Calculated properties

cubic TiS2 (space group Fd-3m), Rh substituting for Ti, 1 in 16 by r2SCAN+SOC (remark: doubtful: it includes the strain energy of another functional's geometry) => substitutional energy 3.43 eV